According to r2SCAN+U+rVV10, Na2CuHgBr6 in P1 has a Cu–Br nearest-neighbor distance of 2.43 Å, a Hg–Br nearest-neighbor distance of 2.51 Å and a Na–Br nearest-neighbor distance of 2.85 Å.
At the r2SCAN meta-GGA level, Ca3LaRh2 in C2/m shows a shortest Rh–Rh bond length of 2.73 Å, a La–Rh nearest-neighbor distance of 2.82 Å and a Ca–Rh nearest-neighbor distance of 2.90 Å.